DFT results

crystal; symmetry; case; functional; remark; enthalpy of formation [eV/atom]
RhCo; P3m1; P3m1 chemical order, 38% hetero-pairs; GGA-PBEsol; -; 0.08
Hg6STe5; P-4m2; -; LDA; doubtful: it includes the strain energy of another functional's geometry; -0.15
SnPb2C3; Imm2; -; rVV10; doubtful: it includes the strain energy of another functional's geometry; 1.21
Fe3Ge2; P-6m2; -; GGA-PBEsol; -; -0.12
ordered Sn0.5Ge0.5; P6_3/mmc; -; GGA-PBE; doubtful: it includes the strain energy of another functional's geometry; 0.20
BaCuTeF; P4/nmm; -; PET-MAD-S 1.6+D3(BJ) (machine-learned potential); -; -2.17
ordered Si0.5Ge0.5; P6_3/mmc; -; r²SCAN; doubtful: it includes the strain energy of another functional's geometry; 0.47
Cu3S2Se; P-6m2; -; LDA; doubtful: it includes the strain energy of another functional's geometry; -0.24
AgO2; Fd-3m; -; WC; -; 0.30
B6N5As; Cm; -; LDA; -; -1.00
MoSi2C3; P3m1; -; r²SCAN; doubtful: it includes the strain energy of another functional's geometry; -0.05
thallium gallium disulfide; P-6m2; -; PBE+D3(BJ); -; -0.40